Computed values

1. wurtzite ZnO doped with Al (12.5% of cation sites), charge-compensated by cation vacancies (6.25% of cation sites), σ = 0, Zn39Al6O48 SQS (one configuration), homogeneous P reversal, wurtzite → h-BN-like → inverted wurtzite: r²SCAN+rVV10 (remark: this method missed its lab check; real films switch at far lower fields) E_c (intrinsic, max. path slope, forward) 14.2 MV/cm, intrinsic coercive field for backward switching, from the steepest slope of the energy path 12.5 MV/cm
2. polar orthorhombic (Pca21) Hf0.5Zr0.5O2 with La on 6.25% of the cation sites and Ta on 6.25% of the cation sites, (001)-oriented film at +2% epitaxial strain, biaxial, one Hf14Zr14La2Ta2O64 special quasirandom structure, uniform switching in which polar layers become spacers and vice versa: r²SCAN+rVV10 (remark: this method missed its lab check; the path passes a structure below both polar states; real films switch at far lower fields) E_c (intrinsic, max. path slope, forward) 17.9 MV/cm, intrinsic coercive field for backward switching, from the steepest slope of the energy path 22.8 MV/cm
3. polar o-HfO2 with 6.25% of the cations replaced by Ca and 3.12% of the O sites left vacant as compensation, (111) thin film, in-plane biaxial strain -2%, one Hf30Ca2O62 quasirandom supercell, homogeneous ferroelectric switching with the path passing through the tetragonal polymorph: DFT-LDA (remark: the same calculation in r2SCAN+rVV10 missed its lab check; the tetragonal structure is distorted; real films switch at far lower fields) E_c (intrinsic, max. path slope, forward) 11.6 MV/cm, intrinsic coercive field for backward switching, from the steepest slope of the energy path 12.9 MV/cm
4. polar o-HfO2 with 6.25% of the cations replaced by La and 1.56% of the O sites left vacant as compensation, uniform cation-plane-crossing switching path through Pbcm (oxygen crosses), (001) film, ε_biax = +1%, one quasirandom Hf30La2O63 cell: r2SCAN meta-GGA (remark: the same calculation in r2SCAN+rVV10 missed its lab check; real films switch at far lower fields) E_c (intrinsic, max. path slope, forward) 18.2 MV/cm, intrinsic coercive field for backward switching, from the steepest slope of the energy path 18.1 MV/cm
5. orthorhombic Pca2₁ ZrO2, film orientation (011), biaxial strain +3%, switching mode uniform, path via tetragonal: r2SCAN meta-GGA (remark: the same calculation in r2SCAN+rVV10 missed its lab check; the tetragonal structure is distorted; real films switch at far lower fields) E_c (intrinsic, max. path slope, forward) 7.1 MV/cm, intrinsic coercive field for backward switching, from the steepest slope of the energy path 7.5 MV/cm
6. polar o-Hf0.5Zr0.5O2 with 6.25% of the cations replaced by Sr and 3.12% of the O sites left vacant as compensation, (111)-oriented film at -2% epitaxial strain, biaxial, one Hf15Zr15Sr2O62 special quasirandom structure, uniform switching in which polar layers become spacers and vice versa: r²SCAN+rVV10 (remark: this method missed its lab check; real films switch at far lower fields) E_c (intrinsic, max. path slope, forward) 7.3 MV/cm, intrinsic coercive field for backward switching, from the steepest slope of the energy path 2.3 MV/cm
7. Zn/Si co-substituted wurtzite AlN with cation-site fractions of 16.7% Zn and 16.7% Si, biaxially strained (+2%) (0001) film, single Al32Zn8Si8N48 SQS, coherent polarization reversal through the layered hexagonal phase: r²SCAN+rVV10 (remark: this method missed its lab check; real films switch at far lower fields) E_c (intrinsic, max. path slope, forward) 35.2 MV/cm, intrinsic coercive field for backward switching, from the steepest slope of the energy path 35.1 MV/cm
8. polar o-HfO2 with 6.25% of the cations replaced by Y and 1.56% of the O sites left vacant as compensation, (111)-oriented film at -1% epitaxial strain, biaxial, one Hf30Y2O63 special quasirandom structure, uniform switching in which polar layers become spacers and vice versa: DFT-LDA (remark: the same calculation in r2SCAN+rVV10 missed its lab check; real films switch at far lower fields) E_c (intrinsic, max. path slope, forward) 13.4 MV/cm, intrinsic coercive field for backward switching, from the steepest slope of the energy path 10.5 MV/cm